formula	symmetry	system	method	remark	effective formation energy (stoichiometric crystal at 300 °C) [eV]	binding energy (positive if they attract) (W on Si's site and Si interstitial) [eV]
WSi2	I4/mmm	native W interstitial (W_{i})	GGA-PBEsol	not checked against measurements; its lowest form is W on Si's site plus Si interstitial; may not be converged with the cell's size	9.46	1.36